HSE06 on r2SCAN geometries run on indium phosphide [F-43m], interstitial Li at the core of the 90° Shockley partial dislocation with P core atoms, Burgers vector 1/6⟨112⟩, line along ⟨110⟩, glide plane (111), core structure: glide set, with the double-period reconstruction, one defect per 16.7 Å of line (remark: not checked against measurements; includes the potential of a charged line, which depends on the cell) finished: +1/-1 charge-state transition energy at the dislocation core, referenced to the bulk valence band edge = 0.99 eV, -1/-3 charge-state transition energy at the dislocation core, referenced to the bulk valence band edge = 1.28 eV